{"compound": "Sr2FeMoO6", "space_group": "I4/m", "method": "DFT (r2SCAN)", "E_f [eV per atom]": -2.63}
{"compound": "Ni5Ge", "space_group": "No. 12", "method": "DFT (r2SCAN)", "E_f [eV per atom]": -0.13}
{"compound": "Mo3Ta4", "space_group": "No. 12", "method": "SOGGA11", "E_f [eV per atom]": -0.18}
{"compound": "In4Au", "space_group": "No. 88", "method": "WC", "remark": "doubtful: it includes the strain energy of another functional's geometry", "E_f [eV per atom]": -0.09}
{"compound": "V3ZrS5Te3", "space_group": "No. 156", "method": "DFT (LDA)", "remark": "doubtful: it includes the strain energy of another functional's geometry", "E_f [eV per atom]": -0.93}
{"compound": "NiZrGe2", "space_group": "No. 129", "method": "PET-OMat-S (machine-learned potential)", "E_f [eV per atom]": -0.59}
{"compound": "Ni4Co3Fe", "space_group": "No. 71", "method": "MS-B86bl", "remark": "doubtful: it includes the strain energy of another functional's geometry", "E_f [eV per atom]": -0.05}
{"compound": "ZnHg2MgTe4", "space_group": "No. 115", "method": "DFT (PBEsol)", "E_f [eV per atom]": -0.36}
{"compound": "Sn3Ge2Si7", "space_group": "No. 8", "method": "MS-B86bl", "remark": "doubtful: it includes the strain energy of another functional's geometry", "E_f [eV per atom]": 0.13}
{"compound": "Ta4Pt5", "space_group": "I4/mmm", "method": "DFT (PBEsol)", "E_f [eV per atom]": -0.52}
{"compound": "GeSi5C5Sn", "space_group": "No. 25", "method": "SevenNet-l3i5 (machine-learned potential)", "E_f [eV per atom]": 0.09}
{"compound": "Al12NbTi3", "space_group": "No. 229", "method": "DFT (PBEsol)", "E_f [eV per atom]": -0.35}